| Formula | Symmetry | Case | Theory | Remark | Peak τ-scaled power factor σS²/τ at room temperature [×10¹⁰ W/(m K² s)] | Peak τ-scaled power factor σS²/τ at 600 K [×10¹⁰ W/(m K² s)] | Peak τ-scaled power factor σS²/τ at 900 K [×10¹⁰ W/(m K² s)] |
|---|---|---|---|---|---|---|---|
| ErGeLi | P-62m, No. 189 | holes | r²SCAN+SOC | The undoped crystal's own electrons and holes change the coefficient by 10 μV/K or more up to 10²⁰ per cm³ at 300 K, up to 10²⁰ at 600 K and up to 10²¹ at 900 K, and the second set's often at heavier doping and lower temperature too. Those values, of which some even have their sign reversed, hang on the overlap, and on giving electrons and holes the same relaxation time. r2SCAN can close a real gap. In the DFT code and without spin-orbit coupling, HSE06 gives these bands no gap | 8.6 | 16 | 30 |
| Ag2CdSe2SnTe2 | Fmm2, No. 42 | electrons | r²SCAN+SOC | The undoped crystal's own electrons and holes change the coefficient by 10 μV/K or more up to 10¹⁸ per cm³ at 300 K, up to 10¹⁹ at 600 K and up to 10¹⁹ at 900 K, and the second set's often at heavier doping and lower temperature too. Those values hang on the gap, and on giving electrons and holes the same relaxation time. r2SCAN usually makes a gap too narrow. HSE06 gives these bands a gap of 0.35 eV | 2.0 | 7.9 | 17 |
| BaO8P2Sr2 | R-3m, No. 166 | electrons | r²SCAN+SOC | - | 15 | 34 | 53 |
| MgB2C2 | Cmce | electrons | r²SCAN+SOC | The undoped crystal's own electrons and holes change the coefficient by 10 μV/K or more up to 10¹⁸ per cm³ at 900 K, and the second set's often at heavier doping and lower temperature too. Those values hang on the gap, and on giving electrons and holes the same relaxation time. r2SCAN usually makes a gap too narrow. HSE06 gives these bands a gap of 1.85 eV | 23 | 62 | 97 |
| AlBaGaS4 | P4/nbm, No. 125 | electrons | r²SCAN+SOC | - | 2.7 | 9.2 | 17 |
| bulk Janus 2H-molybdenum sulfide selenide | - | electrons | r²SCAN+SOC | The undoped crystal's own electrons and holes change the coefficient by 10 μV/K or more up to 10¹⁸ per cm³ at 900 K, and the second set's often at heavier doping and lower temperature too. Those values hang on the gap, and on giving electrons and holes the same relaxation time. r2SCAN usually makes a gap too narrow. HSE06 gives these bands a gap of 1.35 eV | 30 | 72 | 100 |
| LiPN2 | I-42d | holes | r²SCAN+SOC | - | 22 | 56 | 71 |
| F8GeSn2 | C2/m, No. 12 | holes | HSE06+SOC | - | 20 | 24 | 23 |